At the Tersoff (force field) level, diamond-cubic Ge [Fd-3m, no. 227] shows a K0 of 76 GPa. When it is measured, the bulk modulus is 77 GPa (experimental reference value).

According to PET-MAD-S 1.6 (machine-learned potential), Li2Ca4ZnCd [R-3m, no. 166] has a lowest q = 0 optical phonon frequency ν_opt (minus sign if imaginary) of 67.82 cm⁻¹.

At the rVV10 level, SnPb3Se2Te2 [Pm, no. 6] shows a mean distance between the lead site and the 3 closest atoms of 3.145 Å.

According to RPBE, ilmenite-type LiTaO3 has a calculated band gap of 4.46 eV. When LiTaO3 (R3c) is measured, the band gap is 4.8 eV.

According to PBE, SnGe2Te3 [Cm, no. 8] ((100) in-plane biaxial strain of -1%) has a cell volume per atom of 29.7 A^3/atom.

According to PBE, PbHgSSe [Pmm2, no. 25] has a cell volume per atom of 33.7 A^3/atom.

At the r2SCAN+rVV10 level, Sn9Si3O16 [C222] shows a CBM effective mass of 0.49 m_e.

At the PBEsol level, WSe3 [P4/ncc, no. 130] shows a hole effective mass (harmonic mean over directions) of 0.669 m_e.

At the PBE level, Zn2SeTe [Pmmm, no. 47] shows an E_f of -0.25 eV atom⁻¹.

At the LDA level, Ti [Im-3m, no. 229] shows a volumetric mass density of 5.021 g/cm^3, an average nearest-neighbor distance ⟨dNN⟩ of 2.740 Å, a unit-cell edge length a of 3.164 Å and a mean distance between the titanium site and the 8 closest atoms of 2.740 Å. Measurements on it find a density of 4.35 g/cm³ (β, high-temperature phase, first solid formed on freezing) and a = 3.32 Å (bcc).

At the PET-MAD-S 1.6+D3(BJ) (machine-learned potential) level, zincblende SnSi ((111) in-plane biaxial strain of -3%) shows an energy relative to the unstrained structure of 19.08 meV atom⁻¹ and a mean in-plane normal stress in the tension-positive convention of -4.042 GPa.

According to PET-OMAD-S (machine-learned potential), Ba3SrSi8 [Cmmm, no. 65] has an E_f of -0.39 eV atom⁻¹.

At the LDA+U level, Sn2SbVO6 [Amm2, no. 38] shows a CBM effective mass of 0.40 m_e.

According to PET-OMat-S (machine-learned potential), CuS2 [P63/mmc] (remark: doubtful: it includes the strain energy of another functional's geometry) has an E_f of 0.15 eV atom⁻¹.

According to WC, B2 PtAl [Pm-3m] has a density of states within about 0.2 eV of the Fermi energy of 0.330 states/eV per atom and a mean Fermi velocity ⟨vF⟩ of 10.11 10⁵ m/s.

At the r²SCAN level, Ba4GaTaO8 [C2/m, no. 12] (remark: doubtful) shows a CBM effective mass of 1.42 m_e.